Simulation summary

[DFT (r2SCAN)] tetragonal Ag2MgGeS4 [I-4], (100) face, 14.1-Å-thick slab: conduction band minimum below the vacuum level = 4.7 eV
[mTASK] tetragonal CuYP [I41md], (110) face, 5.5-Å-thick slab: conduction band minimum below the vacuum level = 2.4 eV
[TASK] rhombohedral ordered MgSe0.5Te0.5 [R-3m], (11-20) face, 10.0-Å-thick slab: conduction band minimum below the vacuum level = 2.4 eV
[DFT (LDA)] monoclinic AuPS2 [Pm], atomically thin sheet, 2-layer stack (remark: doubtful): conduction band minimum below the vacuum level = 4.3 eV
[r2SCAN+D3(BJ)-ATM] monoclinic strontium pyrophosphate [C2/m], (110) face, 5.7-Å-thick slab: conduction band minimum below the vacuum level = 1.0 eV
[HISS+SOC] cubic BaF2 [Fm-3m], (110) surface, 6.5 Å film: conduction band minimum below the vacuum level = 0.5 eV
[rev-vdW-DF2] monoclinic AuRbSeS2 [C2/c], (100) face, 9.1-Å-thick slab (remark: doubtful: the cells may differ in a second way, such as a distortion that only some of them made, so their differences needn't come from the stated change): conduction band minimum below the vacuum level = 3.4 eV
[TM] GaAlNAs [P2221], (110) surface, 10.7 Å film: conduction band minimum below the vacuum level = 4.7 eV
[DFT (r2SCAN)] orthorhombic HgCuSI [Pna21], (010) face, 12.5-Å-thick slab: conduction band minimum below the vacuum level = 4.2 eV
[DFT-PBEsol] BiSb3Te6, (010) film, about 8 Å thick (on the ordered crystal's own axes), with Se for the outermost Te: conduction band minimum below the vacuum level = 4.3 eV
[HLE16] trigonal ordered In0.5Al0.5As [P3m1], (11-20) face, 12.4-Å-thick slab: conduction band minimum below the vacuum level = 4.7 eV
[hybrid DFT (HSE06)] rhombohedral silver gallium telluride [R3m], (11-20) face, 4.4-Å-thick slab: conduction band minimum below the vacuum level = 3.4 eV
[hybrid DFT (HSE06)] hexagonal Cd3S2Te [P63mc], (10-10) face, 11.1-Å-thick slab: conduction band minimum below the vacuum level = 4.1 eV
[hybrid DFT (HSE06)] In3AlO6 [P-6m2], (11-20) surface, 6.8 Å film: conduction band minimum below the vacuum level = 4.3 eV
[HSE06+D3] monoclinic copper(III) fluoride [C2/m], atomically thin sheet, 2-layer stack: conduction band minimum below the vacuum level = 8.2 eV
[sX-LDA] bismuth selenobromide, neutral point defect v_Se in a sheet, simulation box of 36 atoms (remark: doubtful): conduction band minimum below the vacuum level = 4.8 eV